N8 Si1 Zr5 (F-43m) by PBE → computed minimum direct band gap 0.946 eV
Hg2 S7 Se1 Zn6 (P3m1), ε_biax = +2% in the (11-20) plane, all other strains zero by PBE → computed VBM–CBM gap 0.62 eV
Ge4 Se3 Te1 (Pm), ε_biax = -2% in the (001) plane by vdW-DF-cx → volume 24.0 A^3/atom
Al1 B1 N1 P1 (P3m1), cell parameters taken from GaBNP by PBEsol → lowest optical phonon frequency at Γ (imaginary shown as negative) 181.0 cm^-1